Compound  System  Theory  Remark  A_iso(¹⁷⁷Hf) [MHz]  ¹⁷⁷Hf dipolar HFC A_dip (A∥ = A_iso + 2A_dip) [MHz]
m-hafnium dioxide  S_O–S_O complex, charge -1, spin 1/2, on the O site with 3 Hf at a mean 2.08 Å and the O site with 3 Hf at a mean 2.08 Å, about C1 symmetry, nucleus: Hf with 7 O at 2.04 to 2.28 Å, 3.35 Å from the atom with the most spin  DD-PBE0 on HSE06 geometries  hardly checked against measurements for such a metal; the orbital term is left out, and may be large; the isotropic part lacks core polarization  -7.64  1.72